DFT results

Within HSE06 + transition-state theory with a kT/h prefactor, V_O near the a-HfO₂/a-InGaZn₄O₇ interface (5.4 Å into the amorphous HfO2 from interface 1, total charge +2, reaction: H in the O vacancy + H on a nearby anion → the vacancy + H2) (remark: one path at one site in one model; the vacancy has moved by the end; not checked against measurements) is found to have a log10 of the backward rate constant in s⁻¹, including ZPE correction, at 125 °C of 9.5 and a log10 of the backward rate constant in s⁻¹, including ZPE correction, at 400 °C of 11.1.
Within HISS + transition-state theory with a kT/h prefactor, a near-interface O vacancy at SiO₂ on fully relaxed Si₀.₅Ge₀.₅(001) (0.1 Å into the Si0.5Ge0.5 from interface 1, total charge 0, reaction: Si-Si + H2 → Si-H + H-Si) (remark: one path at one site in one model; not checked against measurements) is found to have a log10 of the backward rate constant in s⁻¹, including ZPE correction, at 125 °C of -11.0 and a log10 of the backward rate constant in s⁻¹, including ZPE correction, at 400 °C of -1.0.